First-principles data

1. Al3Ba3Ga2 in P6_3/mmc, r2SCAN-optimized geometry: r2SCAN+SOC mean Fermi velocity vF 4.31 ×10⁵ m/s
2. bare Ru(0001), N atom (bonded to 2 C and Si, and to Ru of the surface; one of 2 alike) of intact adsorbed SiMe2(NMe2)2, coverage 0.99 per nm²: PBEsol ΔSCF on r2SCAN+rVV10 geometries (remark: its lab check passed, but had no case like this) N 1s binding energy (referenced to the Fermi level, calibrated to one measured line) 399.78 eV
3. transition state of the gas-phase ligand exchange MoO2(acac)2 + Si2H6 → MoH(O)2(acac) + CH3C(O)CHC(CH3)OSiH2SiH3, singlet path; acac: acetylacetonate: ωB97X-D3(BJ) imaginary-mode wavenumber (magnitude) 94 cm-1, Mo–Si bond length (additional bond between the reactants) 3.21 angstrom, Mayer bond index of the additional Mo–Si bond joining the two reactants 0.23, Hirshfeld charge of the first reactant fragment 0.13 e
4. cyclo[CH(SiCl)CHCHCHCH]* → cyclo[CH(Si)CHCHCHCH]* + Cl* on the Si-terminated (10-12) surface of NbSi2: RPBE//rev-vdW-DF2 (remark: not checked against measurements) reaction energy with each species adsorbed separately -0.66 eV
5. Al_ad on Al/Lu-terminated L1_2-Al3Lu(100), unreconstructed surface, lowest-energy termination: PBEsol + transition-state theory with r2SCAN vibrations (remark: the same calculation in r2SCAN missed its lab check on pure metals' adatoms) lg D_defect (D in cm²/s, 300 °C) -4.3, log10 of the surface diffusion coefficient for mass transport times layer thickness, δD_s in cm³/s, at 100 °C for the stoichiometric crystal -26.9, log10 of the surface diffusion coefficient for mass transport times layer thickness, δD_s in cm³/s, at 300 °C for the stoichiometric crystal -21.0, log10 of the surface diffusion coefficient for mass transport times layer thickness, δD_s in cm³/s, at 400 °C for the stoichiometric crystal -19.3
6. gas-phase dissociative ionization e⁻ + Et2O → OEt⁺ (rearranged) + C2H5 + 2 e⁻, parent molecule: diethyl ether: ωB97M-V//ωB97X-D3(BJ) thermochemical onset at 0 K 9.80 eV
7. gaseous hmds, name: bis(trimethylsilyl)aminyl radical: ωB97M-V//ωB97X-D3(BJ) N 2p contribution to the hole orbital after ionisation without geometry relaxation 69 %, C 2p contribution to the hole orbital after ionisation without geometry relaxation 21 %, rms radius of the hole orbital for vertical ionization 1.8 angstrom
8. InAs in F-43m, Sc on In's site at the antiphase boundary on (110), after sliding sideways from the ideal structure, charge 0: r²SCAN Q_Bader(Sc), site nearest the fault plane 1.61 e, d_min(Sc–X) at the site nearest the fault plane, X = any neighboring atom 2.603 angstrom, Q_Bader(Sc), far from the fault 1.69 e, Sc nearest-neighbour distance far from the fault plane 2.634 angstrom, defect relaxation volume away from the fault, in the bulk-like region -0.2 Å3
9. amorphous InGaZnO4, In atom (neighbours O at 2.12, 2.14, 2.19, 2.20, 2.22 and 2.33 Å; nearest metal In at 3.16 Å; 4.0 Å from the defect) at an O vacancy (charge +1; the missing O was bonded to 2 Ga and 1 Zn; nearest metals Ga at 1.8 Å, Ga at 1.8 Å, Zn at 2.4 Å, Ga at 3.9 Å and In at 3.9 Å): r²SCAN (remark: not checked against measurements; a learned potential made the glass; this method's Ga and In couplings were 30 to 70% too small in two measured radicals; the isotropic part lacks core polarization; this form is never the stable one in HSE06) isotropic part of the ¹¹⁵In hyperfine tensor -15.0 MHz, ¹¹⁵In HFCC (smallest-magnitude principal component) -14.0 MHz, intermediate-magnitude principal value of the ¹¹⁵In hyperfine tensor -15.4 MHz, principal value of A(¹¹⁵In) with the largest magnitude -15.5 MHz
10. alpha-Al2O3 in R-3c, As on Al's site, charge -3, spin 1/2, about C1 symmetry, nucleus: O with 3 Al at 1.81 to 1.85 Å and 1 As at 1.99 Å, 1.99 Å from the atom with the most spin: HSE06 (remark: this charge is never the stable one) smallest-magnitude principal value of the ¹⁷O hyperfine tensor -39.8 MHz, ¹⁷O A-tensor eigenvalue of intermediate magnitude -40.7 MHz, ¹⁷O A-tensor eigenvalue of largest magnitude -71.9 MHz, core correction A1c to the ¹⁷O Fermi-contact hyperfine coupling 7.11 MHz
11. isolated I⁰–Pt⁰ atom pair, lowest-lying state found, measured from the free-atom dissociation limit: scalar-relativistic Hartree-Fock (remark: not checked against measurements; lacks spin-orbit coupling, which matters here) two-body interaction energy at 1.2 Å separation 141.5 eV, two-body interaction energy at 1.3 Å separation 91.51 eV, two-body interaction energy at 1.4 Å separation 58.59 eV, two-body interaction energy at 1.5 Å separation 37.34 eV, two-body interaction energy at 1.6 Å separation 23.51 eV, two-body interaction energy at 1.8 Å separation 8.568 eV
12. amorphous In2O3, O atom (bonded to 3 In at 2.08 to 2.22 Å), quenched, defect-free, sample ID 3: r²SCAN (remark: such values missed their lab check; a learned potential made the glass) ¹⁷O quadrupole coupling constant (C_Q) 5.42 MHz, asymmetry parameter of the nuclear quadrupole interaction 0.47
13. amorphous phase of In-Ga-Zn-O with 1:2:1 cation stoichiometry, H atom (neighbours Ga at 1.58 Å (which has 3 O); nearest O at 2.69 and 2.72 Å) at an O vacancy holding one H (charge 0; as H on metal; the missing O was bonded to 3 In and 1 Ga; nearest metals Ga at 2.2 Å, In at 2.4 Å, In at 2.5 Å, In at 2.6 Å and Zn at 3.1 Å): HSE06 on r2SCAN geometries (remark: not checked against measurements; a learned potential made the glass; it may ionize in a larger cell; this form is never the stable one in HSE06) Fermi contact term of the ¹H hyperfine interaction 15.3 MHz, weakest principal hyperfine coupling to the hydrogen-1 nucleus 12.3 MHz, principal ¹H hyperfine coupling constant of intermediate magnitude 12.9 MHz, ¹H hyperfine interaction along the principal axis of strongest coupling 20.7 MHz
14. gaseous Nb(NEt2)3, name: tris(diethylamido)niobium: r2SCAN-D4//ωB97X-D3(BJ) (remark: not checked against measurements) vertical ionization energy 5.25 eV, ionization energy (adiabatic, cation rearranged) 4.74 eV, adiabatic electron affinity Eea 0.28 eV, VDE (anion) 0.82 eV
15. H2S adsorbed on bare RuO2(110), coverage 0.85 per nm², intact: RPBE (remark: the same calculation in r2SCAN+rVV10 missed its lab check; the slab's magnetism is unchecked; at best metastable, as a reacted form is lower in r2SCAN+rVV10) E_ads (negative for stable adsorption) -0.68 eV
16. step in which adsorbed Ni(C2H5)Cl and adsorbed H react to give adsorbed NiCl and adsorbed C2H6 on Ni(111): rev-vdW-DF2 (remark: this method puts whole depositions too far uphill) reaction energy with each species adsorbed separately 0.27 eV
17. Ga,Sc-codoped m-ZrO2 (P21/c), 6.25% Ga and 6.25% Sc per cation site, compensating V_O on 3.12% of O sites, fully relaxed Zr28Ga2Sc2O62 supercell, one special quasi-random structure: HSE06 on r2SCAN+rVV10 geometries (remark: not checked against measurements; the polar phase is strongly distorted) highest occupied electronic level measured from that of the polar Pca2_1 structure, with energies lined up at the anions 0.07 eV, E_CBM − E_CBM(polar Pca21 phase), aligned at the anions -0.16 eV
18. gas-phase ion-pair formation e⁻ + Mo(C2Me2)(CO)4 → Mo(C2Me2)(CO)3⁻ + CO⁺ + e⁻, C2Me2: 2-butyne: ωB97M-V//ωB97X-D3(BJ) (remark: not checked against measurements) thermochemical onset at 0 K 14.13 eV
19. RhHF5(a) → RhF5(a) + H(a) on the Rh(111) facet: optB88-vdW//rev-vdW-DF2 (remark: the same calculation in rev-vdW-DF2 missed its lab check) forward barrier Ea,fwd, referenced to the adsorbed reactant 0.04 eV
20. Al(EtCp)Cl adsorbed on Al/Ir-terminated IrAl(110): RPBE//rev-vdW-DF2 (remark: the same calculation in rev-vdW-DF2 missed its lab check) E_form using solid Al and CH4, HCl and H2 gases as references 5.36 eV
21. reaction MoCp(CO)2(NO)* → MoCp(CO)2* + NO* on Mo(110) precovered with 1.7 (Cp) per nm², simulation cell of 1.75 nm² in the surface plane: rev-vdW-DF2 (remark: this method missed its lab check on clean surfaces' barriers; the barrier may be too high, as the path starts above the reactants' lowest state; the clean surface's value is doubtful) TS energy shift, covered minus clean surface, gas-referenced -0.01 eV
22. amorphous In-Ga-O with In:Ga = 1:5, O atom (bonded to 3 Ga at 1.83 to 1.90 Å), quenched, defect-free, sample ID 1: r2SCAN with semicore states (remark: such values missed their lab check; a learned potential made the glass) ¹⁷O quadrupole coupling constant (C_Q) 6.24 MHz
23. cyclo[CH(SiCl3)CHCHCHCH]* → cyclo[CH(SiCl2)CHCHCHCH]* + Cl* on the Si-terminated (110) surface of Mo3Si: RPBE//rev-vdW-DF2 (remark: not checked against measurements) reaction energy with each species adsorbed separately -0.90 eV
24. bare rutile TiO2(110), ordered monolayer of the thiol C8H18S (R-SH → RS* + H*, R = octyl, H* on a surface anion): BEEF-vdW on rev-vdW-DF2 geometries (remark: not checked against measurements; sensitive to the slab's thickness; a small difference, which magnifies errors; at one density or more, protons moved, so the layer isn't quite the equation's product) reaction energy ΔEr per molecule inserted into the monolayer (from 2.61 to 3.49 molecules/nm², negative if downhill) -0.8 eV